Simulation summary

DFT (r2SCAN) run on Si, B_Si-Sb_Si associate, trigonal C_3v center, charge q = 0 finished: ⟨d(B–Si)⟩ (defect B, 3 neighbors, 64-site cell, 1 k-point) = 2.078 Å, total spin magnetic moment = 0 μB